## monoclinic KNa₂Ga₃Te₆ [C2/m, No. 12]
PET-MAD-S 1.6 (machine-learned potential) results
remark: doubtful: the cell and its end members may not have kept one structure
energy of mixing from NaGaTe2 and KGaTe2 in the R-3m structure: 9.807 meV/atom